PBEsol gives intermetallic IrSn2 (Fm-3m) an energy of formation of -0.31 eV per atom. MACE-MPA-0+D3(BJ) (machine-learned potential) gives the indium rhodium bromide InRhBr6 (C2) a volume of 28.6 Å³ per atom. WC predicts that W substituting for Sc in AlB2-type ScB2 (P6/mmm) (1 in 8) has a density of states within about 0.4 eV of the Fermi level of 0.228 states/eV per atom. MS-PBEl predicts that the In_{Hf} defect in cubic FeHfF6 (1 in 4) has a density of states within about 0.4 eV of the Fermi level of 0.254 states/eV per atom, a spin polarisation near the Fermi level of -100 %, a net spin moment of the cell of 17 μB and a largest spin moment on one atom of 3.927 μB. HSE06 gives the strontium nickel silicide SrNi2Si (Pmmn) (remark: doubtful: it includes the strain energy of another functional's geometry) an energy of formation of -0.51 eV per atom. r2SCAN gives a (1 1 0)-oriented surface of intermetallic Fe4ZnGa (C2/m) (7.0 Å film) a calculated band gap of 0.00 eV. DD-PBE0 predicts that ordered Sn1.5Ge1.5N4 (Imm2) has a calculated band gap of 1.72 eV. WC gives the (010) surface of MgCd2S3 (Cmc21) (10.6 Å film) an ionization potential of 6.02 eV.